Formula, Symmetry, System, Theory, Remark, Result
Hf3Mg2, R-3m, -, DFT (PBEsol), -, lowest zone-centre optic mode frequency (negative when imaginary) 81.28 cm-1
SiGe, No. 187, -, DFT (PBEsol), -, lowest zone-centre optic mode frequency (negative when imaginary) 60.45 cm-1
Ta2VMoGa2, No. 115, lattice fixed to that of Hf2VMoGa2, DFT (PBEsol), -, lowest zone-centre optic mode frequency (negative when imaginary) 50.79 cm-1
RbMg4SbBi2, No. 123, -, DFT (LDA), -, lowest zone-centre optic mode frequency (negative when imaginary) 43.23 cm-1
TiAu4, No. 87, +1.5% uniaxial strain parallel to [100], DFT (PBEsol), -, lowest zone-centre optic mode frequency (negative when imaginary) 70.76 cm-1
NaCuHgSnSe4, No. 82, "biaxial ε∥ = +1.2%, (110) plane", DFT (r2SCAN), -, lowest zone-centre optic mode frequency (negative when imaginary) 32.16 cm-1
Ni7Ge, No. 225, "biaxial ε∥ = +3.6%, (001) plane", HSE12, doubtful, lowest zone-centre optic mode frequency (negative when imaginary) 110.0 cm-1
NiAuCu2, No. 160, -, PET-OMat-S (machine-learned potential), -, lowest zone-centre optic mode frequency (negative when imaginary) 60.70 cm-1
RbLaSSe, R3m, -, DFT (r2SCAN), -, lowest zone-centre optic mode frequency (negative when imaginary) 67.54 cm-1; average lattice thermal conductivity at 300 K 2.681 W/(m·K); κL perpendicular to c at 300 K 3.253 W/(m·K); c-axis component of the lattice thermal conductivity tensor at 300 K 1.539 W/(m·K); mean κ_lat of the monoisotopic crystal at T = 300 K 2.712 W/(m·K)
SnGeO4, Cmmm, -, hybrid DFT (HSE06), -, lowest zone-centre optic mode frequency (negative when imaginary) 142.0 cm-1
MoTaW4, Cmmm, -, PET-OMAD-S (machine-learned potential), -, lowest zone-centre optic mode frequency (negative when imaginary) 140.6 cm-1
HgZn3Se4, No. 215, -, PET-OMat-S (machine-learned potential), -, lowest zone-centre optic mode frequency (negative when imaginary) 37.53 cm-1
VIr3, No. 221, under 6 GPa pressure, BEEF-vdW, -, lowest zone-centre optic mode frequency (negative when imaginary) 122.8 cm-1
Sc4NbV3Si4, No. 121, -, SevenNet-l3i5 (machine-learned potential), -, lowest zone-centre optic mode frequency (negative when imaginary) 79.70 cm-1
Sr2CuAuO4, No. 123, -, DFT (PBEsol), -, lowest zone-centre optic mode frequency (negative when imaginary) 50.41 cm-1
Ni6Ge2Si, No. 189, -, PET-OMat-S (machine-learned potential), -, lowest zone-centre optic mode frequency (negative when imaginary) 112.0 cm-1